Computed values

With GGA-PBEsol, we obtain for L21 AlFe2Ta (remark: without LO-TO splitting) a maximum zone-center phonon frequency (no LO-TO splitting) of 346 1/cm.
Calculations on Sr7CaAs4 (space group R3m) with HISS (remark: without LO-TO splitting) yield a maximum zone-center phonon frequency (no LO-TO splitting) of 185 1/cm.
With HSE, we obtain for Na6OSe2 (space group P-3m1) (remark: without LO-TO splitting) a maximum zone-center phonon frequency (no LO-TO splitting) of 396 1/cm.
Calculations on SnZrHfC (space group P-3m1) with PET-OMat-S (machine-learned potential) (remark: without LO-TO splitting) yield a maximum zone-center phonon frequency (no LO-TO splitting) of 576 1/cm.
Calculations on HgCs2Se (space group Fm-3m) with GGA-PBEsol (remark: without LO-TO splitting) yield a maximum zone-center phonon frequency (no LO-TO splitting) of 80 1/cm.
With r²SCAN, we obtain for Cu3TaS2Te2 (space group Cmm2) (-3% uniaxial strain along [010]) (remark: without LO-TO splitting) a maximum zone-center phonon frequency (no LO-TO splitting) of 408 1/cm.
Calculations on CaRaBaTeO6 (space group F-43m) with r²SCAN (remark: without LO-TO splitting) yield a maximum zone-center phonon frequency (no LO-TO splitting) of 728 1/cm.
With r²SCAN, we obtain for SnGe5 (space group Imm2) (remark: without LO-TO splitting) a maximum zone-center phonon frequency (no LO-TO splitting) of 284 1/cm.